When gaseous Mo(allyl)(CO)⁻ (triplet, anion of: (allyl)(carbonyl)molybdenum) is calculated with ωB97M-V//ωB97X-D3(BJ) (remark: a ground state's spin is unsure), the E_elec(S = 2) − E_elec(S = 1) is -0.03 eV.

When gaseous ReO(NH2) (name: amidooxorhenium) is calculated with B2GP-PLYP-D3(BJ)//ωB97X-D3(BJ), the E_elec(S = 2) − E_elec(S = 1) is 0.53 eV.

When gaseous ReOBr (name: bromooxorhenium) is calculated with PBE0-D3(BJ)//ωB97X-D3(BJ), the E_elec(S = 2) − E_elec(S = 1) is 0.20 eV.

We ran B2GP-PLYP-D3(BJ)//ωB97X-D3(BJ) on gaseous RhOBr2⁺ (triplet, cation of: dibromooxorhodium) and found that its E_elec(S = 2) − E_elec(S = 1) is 1.88 eV.